When Heusler ZrCu2Al in Fm-3m, #225 is calculated with PET-OMat-S (machine-learned potential), the lowest optical phonon frequency at Γ (imaginary shown as negative) is 134.4 cm^-1.